Task: estimate the r²SCAN-D4//PBE0-D3(BJ) result for the gas-phase reaction RuCp(allyl)(CO) + NH3 → Ru(allyl)(NH2)(CO) + CpH (remark: not checked against measurements).
Answer: reaction enthalpy at 298 K 202.0 kJ/mol